Simulation summary

With HSE06 hybrid DFT, we obtain for a substitutional palladium impurity (PdC) in carbon (space group Fd-3m) (charge +1, spin 1/2, about C3v symmetry, nucleus: C with 3 C at 1.49 Å and 1 Pd at 1.86 Å, with the most spin) a principal ¹³C hyperfine value (smallest in size) of 12.6 MHz, a principal ¹³C hyperfine value (middle in size) of 12.6 MHz, a principal ¹³C hyperfine value (largest in size) of 178 MHz and a core-polarization part of the isotropic ¹³C hyperfine coupling of -67.4 MHz.